DFT results

interstitial H near the interface of SiO2 on the polar faces of 4H-SiC (1.6 Å into the amorphous SiO2 from interface 1, the Si face, (0001), of 4H-SiC against SiO2, bonded to 1 O at charge +1, bonded to 1 Si at charge -1) was studied in HSE06 (remark: one site in one model; shallow levels aren't counted; its depth differs with its charge), where its stable charge state q at E_F = E_V (4H-SiC) equals 1 e and its equilibrium defect charge with E_F aligned to the bottom of the conduction band of 4H-SiC equals -1 e.